Calculations on HfZr₃Pt₂ in P4mm with DFT-PBEsol yield a bulk elastic modulus of 154 GPa.